Simulation summary

Within DFT-r2SCAN, ordered Cd0.4Zn0.6S0.4Te0.6 in R3m (remark: without LO-TO splitting) is found to have a top optical phonon of 312 cm-1.
Within rev-vdW-DF2, SiAsS in P-1 (uniaxial [100] strain of +2.4%, laterally clamped) is found to have a calculated smallest direct gap of 1.685 eV.
LaSc2Mg3 in P4/mmm was studied in DFT-PBEsol, where its resistivity times mean free path, ρλ (in the basal plane) equals 17.00 10⁻¹⁶ Ω m², its resistivity times mean free path, ρλ (along c) equals 28.55 10⁻¹⁶ Ω m², its Poisson's ratio (Hill average) equals 0.267, its longitudinal speed of sound in a polycrystal equals 4.801 km/s, its transverse speed of sound in a polycrystal equals 2.709 km/s and its elastic Debye temperature equals 307.4 K.
Within DFT-PBEsol, Zr2Al in I4/mcm is found to have a lowest optical phonon at the zone centre (negative if imaginary) of 86.54 cm⁻¹.